## Ca<sub>3</sub>In<sub>2</sub>O<sub>6</sub> in I4/mmm, #139, pressure: 6 GPa
RS-DDH results
strong-absorption edge at α = 10 × 10⁴ cm⁻¹: 4.910 eV
reflectance (589 nm): 8.924 %
n at 589 nm: 1.852
extinction coefficient at 589 nm: 0.000
n at 193 nm: 2.156
extinction coefficient at 193 nm: 0.239

## ordered In<sub>0.5</sub>Al<sub>0.5</sub>Cl<sub>3</sub> in C2, #5, uniaxial strain ∥ [100]: +1.5%
r2SCAN+rVV10 results
strong-absorption edge at α = 10 × 10⁴ cm⁻¹: 4.713 eV
reflectance (589 nm): 9.503 %
n at 589 nm: 1.891
extinction coefficient at 589 nm: 0.000
n at 193 nm: 2.105
extinction coefficient at 193 nm: 0.281

## ordered TiRhAs<sub>0.25</sub>P<sub>0.75</sub> in P-43m, #215
HSE06 hybrid DFT results
strong-absorption edge at α = 10 × 10⁴ cm⁻¹: 2.808 eV
reflectance (589 nm): 37.86 %
n at 589 nm: 4.199
extinction coefficient at 589 nm: 0.009
n at 193 nm: 1.535
extinction coefficient at 193 nm: 2.511

## TlTaF<sub>8</sub> in Amm2, #38
evGW0@r2SCAN results
strong-absorption edge at α = 10 × 10⁴ cm⁻¹: 6.605 eV
reflectance (589 nm): 5.004 %
n at 589 nm: 1.576
extinction coefficient at 589 nm: 0.000
n at 193 nm: 1.804
extinction coefficient at 193 nm: 0.133

## Cs<sub>2</sub>CdSbH in P2<sub>1</sub>/m, #11
TASK results
strong-absorption edge at α = 10 × 10⁴ cm⁻¹: 2.751 eV
reflectance (589 nm): 16.72 %
n at 589 nm: 2.384
extinction coefficient at 589 nm: 0.000
n at 193 nm: 1.308
extinction coefficient at 193 nm: 1.154

## trirutile-type MgBi<sub>2</sub>O<sub>6</sub>
r2SCAN+rVV10 results
strong-absorption edge at α = 10 × 10⁴ cm⁻¹: 2.189 eV
reflectance (589 nm): 20.03 %
n at 589 nm: 2.543
extinction coefficient at 589 nm: 0.409
n at 193 nm: 1.810
extinction coefficient at 193 nm: 0.699

## LuSeO<sub>3</sub>F in P-1, #2
MN15 results
strong-absorption edge at α = 10 × 10⁴ cm⁻¹: 7.496 eV
reflectance (589 nm): 6.998 %
n at 589 nm: 1.719
extinction coefficient at 589 nm: 0.000
n at 193 nm: 1.957
extinction coefficient at 193 nm: 0.000

## yttrium sulfide in Fddd, #70
mBEEF results
strong-absorption edge at α = 10 × 10⁴ cm⁻¹: 3.327 eV
reflectance (589 nm): 17.96 %
n at 589 nm: 2.471
extinction coefficient at 589 nm: 0.000
n at 193 nm: 2.373
extinction coefficient at 193 nm: 1.472
expt.: Y2S3 (P21/m): refractive index 2.61 (at 589 nm)

## Cs<sub>2</sub>HfBr<sub>5</sub>I in I4mm, #107
M11 results
strong-absorption edge at α = 10 × 10⁴ cm⁻¹: 8.869 eV
reflectance (589 nm): 5.993 %
n at 589 nm: 1.648
extinction coefficient at 589 nm: 0.000
n at 193 nm: 1.786
extinction coefficient at 193 nm: 0.000

## Ca<sub>3</sub>MgS<sub>4</sub> in Cmmm, #65
GW (G₀W₀@r2SCAN) results
strong-absorption edge at α = 10 × 10⁴ cm⁻¹: 5.540 eV
reflectance (589 nm): 12.80 %
n at 589 nm: 2.114
extinction coefficient at 589 nm: 0.000
n at 193 nm: 3.077
extinction coefficient at 193 nm: 0.871

## Sc<sub>2</sub>CdGeO<sub>5</sub> in P3m1, #156
rev-vdW-DF2 results
strong-absorption edge at α = 10 × 10⁴ cm⁻¹: 2.207 eV
reflectance (589 nm): 27.23 %
n at 589 nm: 3.168
extinction coefficient at 589 nm: 0.202
n at 193 nm: 2.106
extinction coefficient at 193 nm: 1.815

## Al<sub>4</sub>N<sub>3</sub>P in Cm, #8
TASK results
strong-absorption edge at α = 10 × 10⁴ cm⁻¹: 5.043 eV
reflectance (589 nm): 15.44 %
n at 589 nm: 2.294
extinction coefficient at 589 nm: 0.013
n at 193 nm: 2.890
extinction coefficient at 193 nm: 1.009

## Mg<sub>2</sub>CuGaSe<sub>4</sub> in I-4, #82, pressure: 4 GPa
r2SCAN meta-GGA results
strong-absorption edge at α = 10 × 10⁴ cm⁻¹: 2.680 eV
reflectance (589 nm): 21.79 %
n at 589 nm: 2.744
extinction coefficient at 589 nm: 0.127
n at 193 nm: 2.761
extinction coefficient at 193 nm: 1.793

## ordered HgSe<sub>0.75</sub>S<sub>0.25</sub> in Cm, #8
rev-vdW-DF2 results
strong-absorption edge at α = 10 × 10⁴ cm⁻¹: 1.937 eV
n at 589 nm: 4.286
extinction coefficient at 589 nm: 0.800
n at 193 nm: 0.980
extinction coefficient at 193 nm: 1.722

## CuSiBiS in R3m, #160
HSE06 hybrid DFT results
strong-absorption edge at α = 10 × 10⁴ cm⁻¹: 2.138 eV
reflectance (589 nm): 34.28 %
n at 589 nm: 3.773
extinction coefficient at 589 nm: 0.429
n at 193 nm: 2.083
extinction coefficient at 193 nm: 1.840

## LiSbS<sub>2</sub> in Pnma, #62, pressure: 3 GPa
r2SCAN meta-GGA results
strong-absorption edge at α = 10 × 10⁴ cm⁻¹: 2.380 eV
reflectance (589 nm): 31.61 %
n at 589 nm: 3.567
extinction coefficient at 589 nm: 0.068
n at 193 nm: 1.515
extinction coefficient at 193 nm: 1.785

## CsCaSbCl6 in P312, +1% biaxial strain in the (0001) plane
revTPSS results
strong-absorption edge at α = 10 × 10⁴ cm⁻¹: 3.716 eV
reflectance (589 nm): 9.570 %
n at 589 nm: 1.896
extinction coefficient at 589 nm: 0.000
n at 193 nm: 0.432
extinction coefficient at 193 nm: 0.494

## La<sub>2</sub>PbI<sub>2</sub> in R-3m, #166, +1% equibiaxial strain in (001), other strain components zero
rev-vdW-DF2 results
strong-absorption edge at α = 10 × 10⁴ cm⁻¹: 0.593 eV
reflectance (589 nm): 27.71 %
n at 589 nm: 2.412
extinction coefficient at 589 nm: 1.306
n at 193 nm: 1.047
extinction coefficient at 193 nm: 1.749

## trirutile-type nickel tantalate
PBE0 results
strong-absorption edge at α = 10 × 10⁴ cm⁻¹: 6.202 eV
reflectance (589 nm): 12.50 %
n at 589 nm: 2.094
extinction coefficient at 589 nm: 0.000
n at 193 nm: 2.915
extinction coefficient at 193 nm: 0.256

## GeZrO<sub>3</sub> in Pm-3m, #221
HSE06 hybrid DFT results
strong-absorption edge at α = 10 × 10⁴ cm⁻¹: 3.587 eV
reflectance (589 nm): 20.04 %
n at 589 nm: 2.621
extinction coefficient at 589 nm: 0.000
n at 193 nm: 1.838
extinction coefficient at 193 nm: 2.091

## CsScSe2 in Immm, at 8 GPa
TPSSh results
strong-absorption edge at α = 10 × 10⁴ cm⁻¹: 2.787 eV
reflectance (589 nm): 19.86 %
n at 589 nm: 2.608
extinction coefficient at 589 nm: 0.009
n at 193 nm: 1.918
extinction coefficient at 193 nm: 1.235

## chalcopyrite copper gallium diselenide in I-42d, #122, (110) biaxial strain, ε = -1.6%
HSE06 hybrid DFT results
strong-absorption edge at α = 10 × 10⁴ cm⁻¹: 2.802 eV
reflectance (589 nm): 23.66 %
n at 589 nm: 2.881
extinction coefficient at 589 nm: 0.178
n at 193 nm: 2.579
extinction coefficient at 193 nm: 1.738
expt.: unstrained CuGaSe2 (I-42d): refractive index 2.97 (single crystal, at 810 nm, at 1.53 eV)

## fergusonite lutetium niobate in C2/c, #15, (001) biaxial strain, ε = +3%
HSE06 hybrid DFT results
strong-absorption edge at α = 10 × 10⁴ cm⁻¹: 5.948 eV
reflectance (589 nm): 13.27 %
n at 589 nm: 2.146
extinction coefficient at 589 nm: 0.000
n at 193 nm: 3.175
extinction coefficient at 193 nm: 0.745

## Ba3ZnAs2O in P4/mmm
DFT (PBEsol) results
strong-absorption edge at α = 10 × 10⁴ cm⁻¹: 1.656 eV
reflectance (589 nm): 26.76 %
n at 589 nm: 2.978
extinction coefficient at 589 nm: 0.663
n at 193 nm: 1.261
extinction coefficient at 193 nm: 1.607

## MgLa<sub>2</sub>HfO<sub>6</sub> in R3, #146, at the lattice parameters of MgY<sub>2</sub>HfO<sub>6</sub>
DFT (PBEsol) results
strong-absorption edge at α = 10 × 10⁴ cm⁻¹: 4.942 eV
reflectance (589 nm): 15.29 %
n at 589 nm: 2.284
extinction coefficient at 589 nm: 0.000
n at 193 nm: 2.440
extinction coefficient at 193 nm: 1.022

## NaGaTe2 in P-4m2, -0.5% biaxial strain in the (001) plane
r2SCAN meta-GGA results
strong-absorption edge at α = 10 × 10⁴ cm⁻¹: 2.624 eV
reflectance (589 nm): 22.37 %
n at 589 nm: 2.790
extinction coefficient at 589 nm: 0.115
n at 193 nm: 1.756
extinction coefficient at 193 nm: 2.141

## HfSn<sub>2</sub>PtS<sub>8</sub> in P3m1, #156, (0001) biaxial strain, ε = +1.2%
evGW0@PBEsol results
strong-absorption edge at α = 10 × 10⁴ cm⁻¹: 2.389 eV
reflectance (589 nm): 30.86 %
n at 589 nm: 3.497
extinction coefficient at 589 nm: 0.089
n at 193 nm: 2.539
extinction coefficient at 193 nm: 1.852

## Cu2HgSnS4 in I-42m, at 8 GPa
evGW@r2SCAN results
strong-absorption edge at α = 10 × 10⁴ cm⁻¹: 1.746 eV
reflectance (589 nm): 30.45 %
n at 589 nm: 3.119
extinction coefficient at 589 nm: 0.986
n at 193 nm: 2.153
extinction coefficient at 193 nm: 1.715

## chalcopyrite magnesium silicon phosphide
r2SCAN meta-GGA results
strong-absorption edge at α = 10 × 10⁴ cm⁻¹: 3.098 eV
reflectance (589 nm): 27.20 %
n at 589 nm: 3.180
extinction coefficient at 589 nm: 0.002
n at 193 nm: 1.830
extinction coefficient at 193 nm: 2.481

## YLuN2 in P-3m1, at 4 GPa
HSE06 hybrid DFT results
strong-absorption edge at α = 10 × 10⁴ cm⁻¹: 1.730 eV
reflectance (589 nm): 28.47 %
n at 589 nm: 2.941
n at 193 nm: 2.442
extinction coefficient at 193 nm: 0.894

## BaBi<sub>2</sub>S<sub>4</sub> in Cmcm, #63
HSE06 hybrid DFT results
strong-absorption edge at α = 10 × 10⁴ cm⁻¹: 2.487 eV
reflectance (589 nm): 33.16 %
n at 589 nm: 3.712
n at 193 nm: 1.322
extinction coefficient at 193 nm: 1.577

## HgBrI in Cmc2<sub>1</sub>, #36, pressure: 1 GPa
SG4 results
strong-absorption edge at α = 10 × 10⁴ cm⁻¹: 2.723 eV
reflectance (589 nm): 21.43 %
n at 589 nm: 2.724
extinction coefficient at 589 nm: 0.019
n at 193 nm: 1.635
extinction coefficient at 193 nm: 1.789